First-principles data

Crystal; Case; Method; Shift of the vacuum level from the unmodified surface (against the potential deep in the slab) [eV]
hydroxylated monoclinic HfO2(001), with 7.6 bridging OH per nm², after replacing 5.7 OH per nm² by F; 1.05 nm² cell; HSE06//r2SCAN+rVV10; 0.92